First-principles data

Compound & Symmetry & Case & Theory & Electron affinity [eV] \\
\hline
CaMg2S3 & Immm & (010) surface, 8.1 Å film & SCAN+rVV10 & 1.8 \\